- reconstructed a-SiO2 surface with F, one impact of a neutral 25 eV Xe atom, 0 K slab, normal-incidence trajectory whose line lies 0.56 Å from F 1.4 Å under the top and 0.92 Å from Si 2.3 Å under the top: r2SCAN molecular dynamics (remark: the slab is thin for this impact; one trajectory, not a mean; a learned potential made the glass) greatest depth of the Xe (below the host's highest atom, negative above it) 2.71 Å
- monoclinic HfO2 (P21/c), S on O's site next to Sr on Hf's site, charge +1, spin 1/2, on the O site with 3 Hf at a mean 2.08 Å, about C1 symmetry, nucleus: Sr with 6 O at 2.25 to 2.51 Å and 1 S at 2.74 Å, part of the defect, 2.74 Å from the atom with the most spin: DD-PBE0 on HSE06 geometries (remark: this charge is never the stable one) quadrupole coupling eQVzz/h of ⁸⁷Sr 77.9 MHz, net spin on the atom (in its Voronoi cell) 0.020 electrons
- intermediate no. 3 in the hydrolytic cleavage, with H3PO4 assistance, of the Si-N bond of Si(NH2)3-NH2, a silicon-nitride cluster model, in water, 3 further explicit waters, etchant at 1 mol/L, associative path; at this point: adduct: ωB97M-V/SMD//B3LYP-D4 Si-N Wiberg bond order (bond to the leaving group) 0.86, intrinsic atomic orbital charge on the leaving N -1.03 e
- ZrCp(NMe2)3 adsorbed on bare hexagonal La2O3(0001), non-dissociative adsorption, θ = 0.83 nm⁻²: r2SCAN+rVV10 shortest bond from adsorbate N to surface La 2.73 Å, shortest bond from adsorbate Zr to surface O 2.09 Å, largest change in Zr-N bond length on adsorption 0.138 Å, largest change in Zr-C bond length on adsorption 0.117 Å, largest change in C-N bond length on adsorption 0.013 Å
- bare Ru(0001), band of the skeletal bend at N bonded to two C and two Ru (mixed with the skeletal bend at Ru bonded to N and 9 Ru; the 3rd highest in wavenumber of 3 such; one mode per cell) at the reacting site before the step NMe2* → NMe* + CH3* (earlier: NMe2 is adsorbed alone), 1.0 nm² cell: r2SCAN+rVV10 (remark: such values missed their lab check in r2SCAN+rVV10) harmonic wavenumber 302 cm-1, harmonic wavenumber with D in place of H 277 cm-1
- hydroxylated (-111) face of monoclinic-phase ZrO2 with bridge-bonded OH at an areal density of 4.5 nm⁻², band of the Hf-Cl stretch of Cl bonded to Hf (mixed with the antisymmetric Zr-O stretch of O bonded to Hf and two Zr; one mode per cell) at the reacting site after the step O-H* + HfCl4 → O-HfCl3* + HCl, in-plane cell area of 1.3 nm²: r2SCAN+rVV10 (remark: the product may have lower forms) mean length of the stretching bonds 2.378 Å, Cartesian force constant between the bond's two atoms (along the bond) 10.7 eV/Å²
- H-terminated Si(100)-(2×1) with one H per dimer atom, reaction Si-H* + Ti(C5Me5)(OMe)3 → Si-Ti(C5Me5)(OMe)2* + MeOH (ligand exchange on a hydrogen-ended surface), in-plane supercell area of 1.18 nm²: rev-vdW-DF2//r2SCAN+rVV10 (remark: not checked against measurements) adsorption energy before reaction (negative if bound) -0.71 eV, reaction energy (from the separated reactants to the separated products) 0.55 eV, reaction energy (from the separated reactants to the separated products, at the best site found) 0.31 eV, reaction energy (from the separated reactants to the adsorbed products, before desorption) 0.41 eV, desorption energy of the gaseous product 0.14 eV
- alpha-aluminum(III) oxide, Y at the Al position paired with an O-site vacancy, total spin moment of 1 μB in the -1 charge state and 0 μB in the -2 charge state: HISS + one-dimensional multiphonon theory with HSE06 coupling (remark: the spin is unsure; a lower electronic state was found; such values missed their lab check badly, and real capture can be far faster) direct multiphonon capture cross-section at 300 K (electron capture at charge -1) 8.6e-19 cm²
- CH3OH on F-precovered Rh(111) (11.9 F/nm²), in-plane cell area 1.01 nm²: rev-vdW-DF2 (remark: this method missed its lab check on clean surfaces) adsorption energy (negative if bound) -1.44 eV, change in adsorption energy from the clean surface (positive if weaker) -0.78 eV
- magnesium-doped Hf0.5Zr0.5O2 in the polar Pca2_1 phase, Mg on 6.25% of cation sites with compensating V_O on 3.12% of O sites, ε = +2% (biaxial), (111) film, Hf15Zr15Mg2O62 SQS supercell, uniform P reversal, oxygen moving across the cation planes via a Pbcm structure: DFT-LDA (remark: not checked against measurements) switching barrier 174.5 meV per formula unit, energy of the reversed state relative to the start, with the dopants left in place 25.8 meV per formula unit, spontaneous polarization (half the charge switched along c) 72.1 μC/cm²
- cleavage of adsorbed N2O to adsorbed NO plus adsorbed N on Mo(110) precovered to 1.1 PhMe per nm², in-plane cell area 1.75 nm²: optB88-vdW//rev-vdW-DF2 (remark: the same calculation in rev-vdW-DF2 missed its lab check on clean surfaces' barriers; the top lies below the separated reactants or products) reverse activation barrier from the separately adsorbed products 2.65 eV, energy of the transition state relative to the gas-phase reactant -2.45 eV
- wurtzite aluminium nitride, Zn at the Al position paired with an Al-site vacancy, total spin moment of 2 μB in the 0 charge state and 3 μB in the -1 charge state: HISS (remark: the spin is unsure; may be a broken-symmetry spin state) mass-weighted displacement ΔQ between the charge states (0/-1) 1.26 amu^½ Å, largest displacement of an atom between the charge states (0/-1) 0.14 Å